DFT results

We ran PET-OMat-S+D3(BJ) (machine-learned potential) on a neutral S monovacancy in Al2SSe2 [I41md] (30-atom cell, from the pure elements) and found that its defect formation enthalpy ΔHf is 3.52 eV.

When the (001) surface plane of MoWTa3 [C2/m] (11.1 Å film) is calculated with GGA-PBEsol, the work function Φ is 4.15 eV.

When the (101) surface plane of Ga2MoNb2 [P4/mbm] (10.9 Å film) is calculated with r²SCAN, the work function Φ is 4.01 eV.

When the (001) surface plane of Mo8TaTi3 [Immm] (14.3 Å film) is calculated with HSE, the electronic density of states near the Fermi level (within about 0.2 eV) is 0.755 states/eV per atom.

We ran r²SCAN on ZnPt2Sc [P4/mmm] and found that its V/N is 15.9 A^3/atom.

We ran GGA-PBEsol on a neutral Pd monovacancy (site 1 of 3) in Sn2CuPd5 [Pbam] (32-atom cell, from the pure elements) and found that its defect formation enthalpy ΔHf is 1.33 eV.

We ran PET-MAD-S 1.6 (machine-learned potential) on AlGa3Se6 [Cm] and found that its bulk elastic modulus is 29 GPa.

When the (11-20) surface plane of GaV2C [P63/mmc] (5.8 Å film) is calculated with DFT-LDA (remark: doubtful: it includes the strain energy of another functional's geometry), the E_surf is 3.08 J m-2.

When F substituting for S in Cu3AsS4 [P-43m] (1 in 16) is calculated with DFT-LDA (remark: doubtful: the average over energy may be far from the value at the Fermi level itself, and can even change the other way), the electronic density of states near the Fermi level (within about 0.4 eV) is 0.358 states/eV per atom.

When Nb2PdS4Se2 [C2/m] is calculated with r²SCAN+D3(BJ), the E_f is -0.97 eV per atom.

We ran DFT-LDA on the (110) surface plane of NiPtFe4 [Pmmm] (6.2 Å film) and found that its magnetic moment per atom is 2.03 μB/atom.

When BaSc2S3 [P-3m1] is calculated with HSE (remark: doubtful: it includes the strain energy of another functional's geometry), the E_f is -2.05 eV per atom.

We ran HSE on the (100) surface plane of In3Rh2La2 [C2/m] (9.4 Å film) and found that its work function Φ is 3.27 eV.

When neutral Se on the Sn site (site 3 of 3) in Sn3ZrS5Se3 [P3m1] (36-atom cell, from the pure elements) is calculated with r²SCAN+D3(BJ), the defect formation enthalpy ΔHf is 2.17 eV.

We ran r²SCAN on AgCa2SbS4 [P2/m] and found that its V/N is 22.4 A^3/atom.

We ran SCAN+rVV10 on the (100) surface plane of TaTi2Ge2 [P4/mbm] (13.5 Å film) (remark: doubtful: it includes the strain energy of another functional's geometry) and found that its E_surf is 2.75 J m-2.

We ran GGA-PBEsol on a neutral Rh monovacancy (site 1 of 3) in PdRh3Y4 [P4/mmm] (32-atom cell) and found that its electronic density of states near the Fermi level (within about 0.4 eV) is 0.511 states/eV per atom.

We ran GGA-PBEsol on Cu2AgSbSe4 [I-42m] and found that its electronic density of states near the Fermi level (within about 0.4 eV) is 0.325 states/eV per atom.

When the (100) surface plane of Ni2PdCo [I-4m2] (3.6 Å film) is calculated with HISS (remark: doubtful: the cells may be in different spin or electronic states, so their differences needn't come from the stated change), the magnetic moment per atom is 1.07 μB/atom.

When substitutional Sb on the Sn site (3-fold site) in Sn2Ge2STe3 [R3m] (1 in 8) is calculated with DFT-LDA (remark: doubtful: it includes the strain energy of another functional's geometry), the energy of substitution is 1.05 eV.

We ran GGA-PBEsol on substitutional Cu on the Si site (site 5 of 8) in 24R-SiC (3.12% Cu) (remark: doubtful) and found that its net spin magnetic moment per cell is 1.098 μ_B.

When Ni2PtCo3FeMn [P2/m] is calculated with GGA-PBEsol (remark: doubtful: it relaxed to a cell whose proportions differ from the given one's by over 8%), the E_f is -0.04 eV per atom.

We ran HISS on CuUBa2O6 [I4/m] and found that its largest on-site spin moment is 0.776 μ_B.

We ran SevenNet-l3i5 (machine-learned potential) on neutral Na on the K site (6-fold site) in NaK3P2O6F2 [P-3m1] (42-atom cell, from the pure elements) and found that its defect formation enthalpy ΔHf is 0.54 eV.